Simulation summary

We ran PET-OMat-S (machine-learned potential) on a neutral Se vacancy (site 6 of 7) in GeGa4Se7 (Pc) (48-atom cell, from the pure elements) and found that its formation energy is 1.8 eV.
When a neutral Rh vacancy in a sheet of GeRhTe3 (30-atom cell, from the pure elements) is calculated with r²SCAN+D3(BJ)-ATM (remark: doubtful: it includes the strain energy of another functional's geometry), the formation energy is 3.1 eV.
We ran DFT (LDA) on the neutral titanium vacancy (V(Ti)) in orthorhombic Zr3TiN4 (Cmmm, no. 65) (32-atom cell, from the pure elements) (remark: doubtful: it includes the strain energy of another functional's geometry) and found that its formation energy is 3.5 eV.
We ran DFT (PBEsol) on the neutral potassium vacancy (V(K)) (next to 4 K and 6 Tl) in orthorhombic KTl (Cmce, no. 64) (24-atom cell, Tl-rich) and found that its formation energy is 0.8 eV.
We ran PET-MAD-S 1.6 (machine-learned potential) on a neutral He interstitial in LaY5As6 (C2/m) (36-atom cell, from the pure elements) and found that its formation energy is 1.5 eV.
When a neutral hydrogen interstitial defect (H(i)) in orthorhombic MgHf2O5 (Cmc2_1, no. 36) (32-atom cell, from the pure elements) is calculated with DFT (r2SCAN), the formation energy is 2.1 eV.
When a neutral selenium interstitial (Se(i)) in monoclinic Hf2SnSe6 (C2/m, no. 12) (27-atom cell, from the pure elements) is calculated with HSE06+D3(BJ) (remark: doubtful: it includes the strain energy of another functional's geometry), the formation energy is 1.6 eV.
When a neutral aluminum antisite on the molybdenum site (Al(Mo)) in trigonal Mo2Al (P-3m1, no. 164) (27-atom cell, Al-rich) is calculated with OFR2 (remark: doubtful: it includes the strain energy of another functional's geometry), the formation energy is -0.2 eV.
We ran BEEF-vdW on the neutral iridium vacancy (V(Ir)) in rhombohedral IrPd3Al4 (R3, no. 146) (32-atom cell, from the pure elements) (remark: doubtful: it includes the strain energy of another functional's geometry) and found that its formation energy is 2.2 eV.
We ran DFT (r2SCAN) on the neutral carbon vacancy (V(C)) (site 2 of 2) in orthorhombic Nb8RuAl3C4 (Imm2, no. 44) (32-atom cell, from the pure elements) and found that its formation energy is 2.8 eV.
When a neutral cobalt antisite on the silicon site (Co(Si)) in trigonal Y3CoAl3Si2 (P31m, no. 157) (27-atom cell, from the pure elements) is calculated with SCAN (remark: doubtful: it includes the strain energy of another functional's geometry), the formation energy is 1.7 eV.
When the neutral silicon vacancy (V(Si)) (site 1 of 14) in triclinic GeSi7 (P1, no. 1) (32-atom cell, Si-rich) is calculated with hybrid DFT (HSE06) (remark: doubtful: it includes the strain energy of another functional's geometry), the formation energy is 4.2 eV.